Calculated properties

PbSnSTe (space group P2₁/m), (010)-oriented surface, 6.5 Å slab
functional: LDA
electron affinity χ: 4.26 eV